Calculated properties

Task: estimate the r2SCAN result for Zr3N4 in I4132.
Answer: theoretical band gap 0.61 eV
Experiment gives Zr3N4 (cubic (c-Zr3N4), I-43d) a band gap of 1.6 eV.

Task: estimate the r2SCAN result for BaNi5Ga3 in P-6m2.
Answer: theoretical band gap 0.00 eV